Mg3VO4 [No. 221] by hybrid DFT (HSE06) => volume per atom 9 Å^3/atom